gas-phase dissociation Ti(NEtMe)2 → Ti(NEtMe) + NEtMe | r2SCAN-D4//ωB97X-D3(BJ) (remark: not checked against measurements; a ground state's spin is unsure) | bond dissociation energy (BDE) at 0 K: 3.49 eV
fluorinated β-Ga2O3(010), with 11.6 F per nm², ligand transfer F* + AlH(CH3)2 → H* + AlF(CH3)2, which hands H to a top Ga atom (originally bonded to 3 F and 2 O), 1.37 nm² cell | transition-state theory on HSE06-D3(BJ)//r2SCAN+rVV10 (remark: r2SCAN+rVV10 missed its lab check on barriers; a lower path may exist; the products lie above the transition state; the surface is metastable, as it has a lower form) | log10 of the kinetic constant in s⁻¹ for the adsorbed molecule passing over the barrier at 150 °C: 7.3 | log10 of the kinetic constant in s⁻¹ for the adsorbed molecule passing over the barrier at 250 °C: 8.3 | log10 of the kinetic constant in s⁻¹ for the adsorbed molecule passing over the barrier at 350 °C: 9.0
saturated GaAs(110) with one Ga–OH bond per topmost Ga and one As–H bond per topmost As, band of the bend of AsH bonded to three Ga (12 modes per cell), in-plane cell area of 1.4 nm² | r2SCAN+rVV10 (remark: not checked against measurements) | IR intensity per cell from the dynamic dipole normal to the surface: 1.5 km/mol
Ge_Rh defect 4.3 Å beneath the Al/Rh-terminated (110) surface of RhAl | BEEF-vdW on rescaled rev-vdW-DF2 geometries (remark: the same calculation in rev-vdW-DF2 missed its lab check on pure metals) | E_f(Ge_Rh) with respect to solid Ge and Rh: 3.69 eV
a-SiO2 (4.1 OH/nm²), reaction O-[C5H13O2Si]* + HfI4 → O-HfI3* + [C5H13O2Si]I at a full inhibitor layer of trimethoxy(propyl)silane (bound by Si(nPr)(OMe)3 + H* → SiC5H13O2* + CH4O; 2.8 per nm²), A = 1.45 nm², P = 10 Pa | transition-state theory on HSE06-D3(BJ)//r2SCAN+rVV10 (remark: not checked against measurements; a higher saddle may lie on the way; an unconfirmed saddle; one patch of a glass that a learned potential made; the separated products may be too high; the slab has a lower form; with estimated vibrations) | log10 of the net rate per site in s⁻¹ at 150 °C, for this reaction in the absence of competing ones: -26.7 | log10 of the net rate per site in s⁻¹ at 250 °C, for this reaction in the absence of competing ones: -21.8 | log10 of the net rate per site in s⁻¹ at 350 °C, for this reaction in the absence of competing ones: -18.5
Si(CH3)2(OH)(a) → Si(CH3)(OH)(a) + CH3(a) on the tungsten (110) surface | optB88-vdW//rev-vdW-DF2 (remark: not checked against measurements) | reaction energy with each species adsorbed separately: -0.29 eV
surface reaction RhCl(CO)2(ads) → RhCl(CO)(ads) + CO(ads) on NH-covered Rh(111) (6.0 NH per nm²), in-plane cell area 1.01 nm² | RPBE//rev-vdW-DF2 (remark: the layer rearranges into a higher form than its reference, and a lower one may exist) | activation barrier relative to the adsorbed reactant: 0.40 eV | transition-state energy referenced to the vapour-phase reactant: -1.08 eV | difference in gas-referenced transition-state energy between the covered and clean surfaces (covered − clean): 0.58 eV
gas-phase reaction Al(CH2CHCH2)Cl2 → Al(CH2CHCH)Cl + HCl | RPBE//PBE0-D3(BJ) (remark: the same calculation in ωB97M-V missed its lab check on main-group barriers; the saddle lies below the separated products) | ΔH‡_298 (single step): 206.4 kJ mol⁻¹
non-crystalline SiO2 with 1 mol of OH per 6 mol of Si (simulation cell Si36O75H6), one HCl molecule, transition-state structure in one cell's limiting constriction, whose centre lies 2.42 Å from the nearest atom of the undistorted network, shortest contact 2.29 Å from guest H to host O | r2SCAN+rVV10 (remark: the glass is a bond-switching model; a lower path may be missing) | highest harmonic vibrational wavenumber of the guest in the rigid glass: 2860 cm-1 | 2nd highest harmonic vibrational wavenumber of the guest in the rigid glass: 390 cm-1 | rigid-host harmonic frequency ω of guest mode 3 (in descending order of frequency): 220 cm-1 | 4th highest harmonic frequency of the guest (host atoms fixed): 150 cm-1 | 5th highest harmonic frequency of the guest (host atoms fixed): 130 cm-1
abstraction reaction ZrCl4 + H → ZrCl3 + HCl in the gas phase | PBE0-D3(BJ)//ωB97X-D3(BJ) (remark: the same calculation in ωB97M-V missed its lab check on activation energies; the saddle lies below the separated products) | enthalpy of activation at 298 K (doublet pathway, from separated reactants): 41.9 kJ mol⁻¹
CH3CC(ads) → CH2CC(ads) + H(ads) on Si-terminated PtSi(011) (axes b < a < c) | rev-vdW-DF2 (remark: not checked against measurements) | reaction energy with each species adsorbed separately: -0.28 eV
the gas-phase reaction Sn(hmds)2 + NH3 → Sn(NH2)(hmds) + SiMe3(NHSiMe3), hmds: bis(trimethylsilyl)amido | transition-state theory on PBE0-D3(BJ) (remark: not checked against measurements; the saddle lies below the separated products; the barrier from the reactants' complex may be much higher) | log10 of the reaction frequency per molecule (s⁻¹) in 100 Pa of co-reactant at 200 °C: 1.5 | log10 of the reaction frequency per molecule (s⁻¹) in 100 Pa of co-reactant at 300 °C: 1.6 | log10 of the reaction frequency per molecule (s⁻¹) in 100 Pa of co-reactant at 400 °C: 1.7
t-phase Hf0.5Zr0.5O2 (space group P42/nmc) with 6.25 cation% Ge, no applied stress, one SQS realization with cell contents Hf15Zr15Ge2O64 | DFT-PBEsol (remark: not checked against measurements; the cell is held, and may deform if free) | tr(ε_∞)/3: 5.32
the aqueous cleavage of the W-O bond of WO2(OH)-OWO2OH (a cluster model of WO3) by two HF, 3 further explicit waters, etchant at 1 mol/L, its parts already together, a path on which the metal first binds the new group | ωB97M-V/SMD//B3LYP-D4 (remark: this method missed its lab check; includes the metal's uptake of water; the metal may hold too few waters; forms with a further bridge, which can be much lower, were left out) | G_rel of the reactant complex (RC) at 25 °C, with the infinitely separated reactants set to zero: 16.8 kJ mol⁻¹ | free energy of intermediate 1 (bond not yet cleaved, new ligand other than water bound to the metal) at 25 °C with respect to the separated reactants: -44.7 kJ mol⁻¹ | G_rel of the 2nd TS (3 H transfers, T = 25 °C, zero at isolated reactants): -0.4 kJ mol⁻¹ | free energy of intermediate 2, with the bond unbroken and a new non-aqua ligand on the metal centre, relative to the isolated reactants at 25 °C: -17.7 kJ mol⁻¹ | ΔG(separated reactants → product complex) at 25 °C: -8.8 kJ mol⁻¹
Ce-doped monoclinic (P21/c) HfO2 with 12.5% of the cation sites substituted, the dopants filling adjacent cation planes in turn, normal to the polar phase's c axis, Hf28Ce4O64 supercell, zero stress | r2SCAN+rVV10 | volumetric mass density: 9.684 g/cm^3 | effective IR-active phonon frequency: 330 cm-1
polar orthorhombic (Pca21) HfO2 with Al on 12.5% of the cation sites and Ta on 12.5% of the cation sites, stress-free, one quasi-random Hf24Al4Ta4O64 cell, single domain, axis 1 the long one and 3 along the polarization as counted from fluorite | DFT (LDA) (remark: not checked against measurements) | effective d33,f of a film clamped by its substrate, along c: -3.89 pm/V
surface reaction AlH(CH3)2Cl* + TiCl3* → Ti(CH3)Cl3* + AlH(CH3)Cl* on the Al-terminated γ-TiAl(110) surface | harmonic transition-state theory on rev-vdW-DF2 (remark: this method missed its lab check on barriers) | log10 of the reverse rate constant in s⁻¹ at 300 °C, per site at unit coverages: 3.8
glassy InGaZnO4, In atom (with a share of the trapped electrons; neighbours O at 2.13, 2.18, 2.22 and 2.23 Å; nearest metal Ga at 2.63 Å; 2.56 Å from the defect) at interstitial H (charge -1; as a hydroxyl; nearest metals Zn at 2.3 Å, Ga at 2.3 Å, In at 2.6 Å, Ga at 2.7 Å and Ga at 3.2 Å) | DFT-r2SCAN (remark: a learned potential made the glass; it may ionize in a larger cell; metals trap two of the electrons, and in HSE06 such forms are almost never as stable as charge +1; includes a lasting rearrangement of the glass) | increase in s-electron count within the atomic sphere relative to the same atom without the defect: 0.12
amorphous InGaZnO_x (In/Ga/Zn molar ratio 10/1/1), O atom (of those within 4 Å) whose 1s level changes most at interstitial H (charge -1) | HSE06 ΔSCF on r2SCAN geometries (remark: not checked against measurements; a learned potential made the glass; without the cell's charged background, about 0.2 eV higher per unit of positive charge; some sites include a lasting rearrangement of the glass; most sites probably have a lower form) | site-averaged O 1s CLS (15 sites, site BE minus mean O BE in the defect-free film): -0.13 eV | O 1s binding energy minus its mean over O atoms in the defect-free film, lowest of 15 sites: -0.86 eV | maximum ΔE_B(O 1s) over 15 sites, referenced to the mean for O in the defect-free film: 0.78 eV | ΔE_B(O 1s) relative to the O average in the defect-free film (mean of the 6 sites coordinated to 3 In): -0.56 eV | mean O 1s binding-energy shift of the 4 sites coordinated by 3 In and 1 Ga, referenced to the mean for O in the defect-free film: 0.21 eV | ΔE_B(O 1s) relative to the O average in the defect-free film (mean of the 3 sites coordinated to 4 In): 0.22 eV
neutral Be atom interacting with a neutral Se atom in vacuum, lowest state found, a positive value means Se is the positive end of the dipole | scalar-relativistic r2SCAN | dipole at 0.8 Å internuclear separation: 1.02 D | dipole at 0.9 Å internuclear separation: 0.25 D | dipole at 1 Å internuclear separation: -0.88 D | dipole at 1.1 Å internuclear separation: -2.05 D | dipole at 1.2 Å internuclear separation: -2.91 D | dipole at 1.3 Å internuclear separation: -3.47 D
[Ni(OH)2(H2O)4]+ in aqueous media, spin-1/2 octahedral complex | ωB97M-V/SMD//B3LYP-D4 with no outer waters | smallest Wiberg bond order among the Ni–OH bonds: 0.55 | Ni–OH Wiberg bond order (highest value): 0.56 | lowest Ni–H2O bond order (Wiberg): 0.16 | greatest Ni–O_w Wiberg index among the water ligands: 0.20
Mo(110), with half a layer of O in threefold hollows (2×1), C atom (in C3H9Si; bonded to 3 H and Si; one of 3 alike) of the adsorbed product of the step SiMe3(NMe2) → SiMe3* + NMe2*, coverage 0.89 per nm² | r2SCAN+rVV10 (remark: the product may have lower forms) | r(C-H): 1.09 angstrom | r(C-Si): 1.86 angstrom | Δz above the uppermost heavy atom of the adsorbate-free surface: 2.7 angstrom
aluminium (Fm-3m, no. 225), under [111] uniaxial tensile stress | DFT-r2SCAN | lateral strain ε_lat parallel to [1-10] at 15% axial extension: -2.5 %
wurtzite AlN (P63mc), interstitial N, charge +1, spin 1, about Cs symmetry, nucleus: Al with 4 N at 1.86 to 1.90 Å, 4.43 Å from the atom with the most spin, mean of 2 alike | DFT-HSE06 | e²qQ/h of ²⁷Al: -2.63 MHz | quadrupole asymmetry parameter: 0.88 | local spin population from Voronoi analysis: 0.003 electrons | net s-electron spin within the atom's projector augmented-wave sphere: 0.001 electrons | net p-electron spin within the atom's projector augmented-wave sphere: 0.002 electrons | d contribution to the site's PAW-sphere spin magnetisation: 0.001 electrons
O vacancy near the Al2O3/4H-SiC(0001) interface, 4H-SiC(000-1)/a-Al2O3, C face, interface 2, 2.2 Å into a-Al2O3, site coordinated by 3 Al | DFT-HSE06 (remark: one site in one model; this method missed its lab check) | A_iso(27Al) of the atom with the highest spin population, q = +1: 563.7 MHz
a-HfO2 (6.7 OH/nm²), reaction [C2H5S]* + Hf(NMe2)4 → NMe2* + [C2H5S]Hf(NMe2)3 (Hf(NMe2)4 = tetrakis(dimethylamido)hafnium) at a full inhibitor layer of ethanethiol (bound by EtSH + OH* → C2H5S* + H2O; 3.3 per nm²), A = 1.19 nm² per cell | HSE06-D3(BJ)//r2SCAN+rVV10 (remark: not checked against measurements; in the adsorbed product the ligand only bridges to the surface; one patch of a glass that a learned potential made) | ΔE_rxn (separated reactants → adsorbed products): -0.77 eV
Si-substituted ZrO2 (monoclinic, P21/c) with a Si cation fraction of 18.8%, no applied stress, one SQS realization with cell contents Zr26Si6O64 | DFT-PBEsol (remark: not checked against measurements; the monoclinic phase is strongly distorted; a more distorted form of the stress-free monoclinic phase is lower) | calculated electronic band gap (counting any defect levels): 3.29 eV
alpha-gallium mononitride, H_{i}-S_{N}, charge 0, Cs symmetry, local vibrational mode: the 2nd highest of 3 | DFT-r2SCAN | change in harmonic wavenumber upon deuteration at the defect's H site: -369.7 cm-1 | ratio of harmonic wavenumbers before and after replacing the H atom in the defect with deuterium: 1.371
amorphous InGaZnO_x (In/Ga/Zn molar ratio 4/2/3), O atom (bonded to 3 In and 1 Ga; 2.66 Å from the defect) at an O vacancy holding one H (charge -1; as H on metal; the missing O was bonded to 3 In and 1 Zn; nearest metals In at 2.2 Å, In at 2.2 Å, Zn at 2.3 Å, In at 2.3 Å and Ga at 3.2 Å) | DFT-r2SCAN (remark: not checked against measurements; a learned potential made the glass; it may ionize in a larger cell; metals trap two of the electrons, and in HSE06 such forms are almost never as stable as charge +1; without the cell's charged background, about 0.2 eV higher per unit of positive charge; with the core hole its sign may differ) | initial-state O 1s core-level binding energy shift relative to the O average in the defect-free film: 0.15 eV | initial-state contribution to the O 1s binding energy shift, referenced to the same atom with no defect present: 0.03 eV
interstitial H in amorphous In-Ga-Zn oxide (In:Ga:Zn = 2:1:3), mean over 3 sites with 1 Ga + 1 Zn around the site, Fermi level at the conduction band minimum, against ½H2 | DFT-HSE06 (remark: a learned potential made the glass; not checked against measurements) | formation energy in charge state -1 (hydride configurations only for charge -1): 1.11 eV
CH2C(O)O/Ir(111) adsorption system | optB88-vdW//rev-vdW-DF2 (remark: the same calculation in rev-vdW-DF2 missed its lab check) | formation energy w.r.t. CH4(g) + H2O(g) + H2(g): 2.21 eV
dissociative ionization of gas-phase SbHF by electron impact to give SbH⁺ + F + 2e⁻ | B2GP-PLYP-D3(BJ)//ωB97X-D3(BJ) (remark: not checked against measurements) | thermodynamic threshold energy at 0 K: 12.76 eV